r2SCAN+rVV10 with HSE06 band edges run on Ca4Al6O13 (100)/RuTe2 (100) heterojunction finished: ΔE_v (film relative to the substrate) = -1.71 eV, ΔE_c (film relative to the substrate) = 3.18 eV
r²SCAN run on interface between Sc3CoC4 and O-terminated diamond (100) finished: interface energy E_int = -4.29 J m-2